Hf3Mn2Ir in P4/mmm, #123; PBEsol; density of states within about 0.4 eV of the Fermi level: 0.806 states/eV per atom; spin polarisation near the Fermi level: -24.53 %; largest spin moment on one atom: 0.375 μB